DFT results

We ran MACE-MPA-0 (machine-learned potential) on BaPdO3 (P63mc) (remark: without LO-TO splitting) and found that its top zone-centre optical mode is 553 cm-1.
We ran PBEsol on La2Ir2Ni (Immm) (+1.5% (001) biaxial strain) and found that its near-Fermi-level density of states (DOS, window half-width ≈ 0.2 eV) is 0.504 states/eV per atom, its strain energy E_s is 6.489 meV atom⁻¹ and its average in-plane stress (σ_xx + σ_yy)/2 (tensile > 0) is 3.319 GPa.
We ran optB88-vdW on marcasite-type ruthenium dinitride and found that its volume per atom is 9.1 Å³/atom.
We ran PBEsol on CuSn2Sb (R-3m) (remark: without LO-TO splitting) and found that its top zone-centre optical mode is 159 cm-1.